Computed values

compound; symmetry; system; theory; remark; result; measured
trigonal Sn₂CrMoS₈; P3m1; -; r²SCAN+rVV10; not the ground state; "near-Fermi-level density of states (DOS, window half-width ≈ 0.4 eV) 0.188 states/eV per atom; DOS spin polarization near EF 56.25 %; largest on-site spin moment 2.557 μB"; -
orthorhombic Ti₂W₂CN₃; Pmm2; -; r²SCAN+SOC; -; near-Fermi-level density of states (DOS, window half-width ≈ 0.2 eV) 0.258 states/eV per atom; -
rhombohedral Sn₉Si; R3m; biaxially strained by +2% in the (0001) plane; DFT (PBEsol); -; average volume per atom 34 A^3/atom; -
tetragonal ScIn₂AlN₄; I4̄; -; PET-OMAD-S (machine-learned potential); -; average volume per atom 14 A^3/atom; -
MoP; P-6m2; -; DFT (LDA); -; "near-Fermi-level density of states (DOS, window half-width ≈ 0.2 eV) 0.379 states/eV per atom; mean Fermi speed 6.379 10⁵ m/s"; -
monoclinic Nb₅VMo₂; C2; -; DFT (PBEsol); -; lowest zone-center optical phonon frequency (negative if imaginary) 156.0 cm^-1; -
hexagonal KBrCl₂; P6₃/mmc; -; DFT (PBEsol); -; formation energy -1.1 eV/atom; -
WC-type niobium mononitride; -; -3% biaxial strain in (101̄0), no Poisson relaxation; DFT (r2SCAN); doubtful; "λ 0.101; electronic mean free path ℓ at 300 K 25.93 nm"; unstrained NbN (phase not stated): electron–phonon coupling constant = 0.95 (femtosecond pump-probe reflectivity)
cubic LiScAuTl; F4̄3m; -; DFT (LDA); doubtful: the gap is so narrow that the bands may be inverted; mh* (harmonic average over directions) 0.360 m_0; -
trigonal YScAg₂Ge₂; P3m1; -; AM05; -; near-Fermi-level density of states (DOS, window half-width ≈ 0.2 eV) 0.190 states/eV per atom; -
cubic MoCr₂Al; Fm3̄m; -; hybrid DFT (HSE06); doubtful; "near-Fermi-level density of states (DOS, window half-width ≈ 0.2 eV) 0.127 states/eV per atom; DOS spin polarization near EF -99.87 %; largest on-site spin moment 2.408 μB"; -
monoclinic SrAgO₂; C2/m; -1.2% uniaxial strain parallel to [001]; SOGGA11-X; -; calculated smallest valence-to-conduction band gap at the same k-point 3.430 eV; -